Within PBEsol, NbVN2 in P-6 (-1.5% biaxial strain in the (0001) plane) is found to have a perpendicular strain ε⊥ along the (0001) normal of 0.533 %.

Pb2SbI in P3m1, #156 was studied in r2SCAN, where its V/N equals 41.2 Å³/atom.

Within PBE, NbSi3C2Ge2 in P3m1, #156 is found to have a density ρ of 4.965 g/cm³, a nearest-neighbor distance averaged over all atoms of 2.129 Å, a unit-cell parameter a of 3.107 Å, a lattice parameter c of 13.86 Å and a mean Nb-site bond distance (CN = 10) of 2.937 Å.

Within EAM (force field), Al5PtNi in R3m, #160 (remark: doubtful: it relaxed to a cell whose proportions differ from the given one's by over 8%; without LO-TO splitting) is found to have a highest Γ-point phonon frequency of 298 cm-1.

NbPtS2Se2 in P3m1, #156 was studied in GFN1-xTB (tight binding) (remark: doubtful: it relaxed to a cell whose proportions differ from the given one's by over 8%), where its wavenumber of the lowest-lying optical phonon at the Brillouin zone centre (negative if imaginary) equals -86.23 cm-1.

Within PET-OMat-S (machine-learned potential), NiCoRuSi6 in Imm2, #44 is found to have a formation energy per atom of -0.38 eV per atom.

Within LDA, Ga2NP in R3m, #160 (-2.4% uniaxial strain along [0001]) is found to have a V/N of 15.2 Å³/atom.

Within PBE, TiZrHf2N4 in Cm, #8 (+0.8% biaxial strain in the (001) plane) is found to have a near-Fermi-level density of states (DOS, window half-width ≈ 0.2 eV) of 0.390 states/eV per atom, a strain energy Es of 2.099 meV atom⁻¹ and an avg. in-plane stress (+ = tension) of 4.091 GPa.

B1 TaC (-3% biaxial strain in the (001) plane, other dimensions held) was studied in PBE, where its nearest-neighbor distance averaged over all atoms equals 2.172 Å, its shortest C–neighbor distance in the first coordination shell equals 2.172 Å and its maximum first-shell bond length around carbon equals 2.239 Å.

TiZr2HfN4 in P2/m, #10 was studied in PBE, where its near-Fermi-level density of states (DOS, window half-width ≈ 0.4 eV) equals 0.368 states/eV per atom and its energy difference ΔE with respect to the Cmmm ordered configuration equals -14.21 meV atom⁻¹.

Within PET-OMat-S (machine-learned potential), Co4RuSi10 in R-3m, #166 (remark: without LO-TO splitting) is found to have a highest Γ-point phonon frequency of 367 cm-1.

Within PET-OMat-S (machine-learned potential), GaTaO4 in Cmc21 (+2% biaxial strain in the (010) plane, other dimensions held) is found to have a strain energy Es of 8.511 meV atom⁻¹ and an avg. in-plane stress (+ = tension) of 4.950 GPa.

Within PBEsol0, Al3InP4 in Amm2, #38 (on the lattice of InAl3As4) is found to have a calculated E_gap of 2.79 eV.

Within PBE, AlGaN2 in P3m1, #156 is found to have a ΘD (elastic) of 726.2 K.

GeSi5 in P3m1 (at 3 GPa) was studied in PET-MAD-S 1.6 (machine-learned potential), where its V/N equals 19.9 Å³/atom.

Within r2SCAN, GeSi7C8 in P3m1, #156 is found to have a hole eff. mass (directional harmonic avg.) of 0.605 m_0, a Hill-averaged shear modulus GH of 196.5 GPa, a modulus of elasticity (Hill average) of 455.6 GPa, a second-order elastic constant C11 of 512.1 GPa and a second-order elastic constant C12 of 107.7 GPa.